Calculated properties

crystal	symmetry	case	method	remark	surface energy per unit area [J/m2]
In23MnAs7TeSe24	Cm	(112) surface plane	r2SCAN+rVV10	perhaps lowered by a distortion	0.59
Bi3Nb2Sc3	P63/mcm	(11-22) surface plane	r2SCAN+rVV10	-	1.30
Na2Mo3Te4	P-1	(-111) surface	r2SCAN+rVV10	-	0.39
Pt4Si3As	P21	(100) surface plane	GGA-PBEsol	-	0.73